DFT results

[hybrid DFT (HSE06)] CoH4K2O10S2 (#2): magnetic moment = 0.16 μB per atom
[WC] Al2Co4MoTa (#123): magnetic moment = 0.53 μB per atom